Simulation summary

compound  space group  system  functional  remark  specific surface energy [J/m²]
PtCu  P-6m2, No. 187  (11-20) slab, 6.8 Å thick  EAM (force field)  -  2.57
MoGeSi  Pmn2<sub>1</sub>, No. 31  (100) slab, 3.4 Å thick  PET-OMat-S (machine-learned potential)  -  1.72
hafnium germanate (HfGeO<sub>4</sub>)  I4<sub>1</sub>/a, No. 88  (001) slab, 7.8 Å thick  DFT-LDA  doubtful: it includes the strain energy of another functional's geometry  1.54
AlBN<sub>2</sub>  P3m1, No. 156  (11-20) slab, 8.6 Å thick  PET-OMAD-S (machine-learned potential)  -  0.98